DFT results

[HSE06 ΔSCF on r2SCAN+rVV10 geometries] HfO2 (amorphous, 6.7 surface OH per nm²), C atom (bonded to 3 H and N; one of 4 alike) of intact adsorbed SiH2(NMe2)2, surface concentration Γ = 0.84 nm⁻² (remark: not checked against measurements; one small patch, and a learned potential made the glass): core-level C 1s binding-energy shift (relative to C bonded to 3 H and N in gaseous SiH2(NMe2)2) = -1.08 eV